{"compound": "iron molybdenum iodide (FeMoI5)", "space_group": "Cmme", "system": "double counting: following, kelvin: 600", "method": "PBEsol+DMFT at 600 K", "relative DMFT spectral weight of the magnetic ions at the poorer gap edge (taken as 0 for no gap or a gap set by a wide band) [%]": 0.0}
{"compound": "rubidium lithium yttrium fluoride (RbLi2YF6)", "space_group": "P21/m", "method": "r2SCAN", "net spin moment [μB per atom]": 0.00}